Within PBEsol, kyanite (Al2SiO5) (space group P-1) (-3% uniaxial strain along [001]) is found to have a mean electron mass of 0.41 electron masses.
Cd₅SSe₂Te₂ (space group R3m) (under biaxial strain of -3% in the (0001) plane) was studied in PBE, where its strain normal to the (0001) plane equals 2.476 %.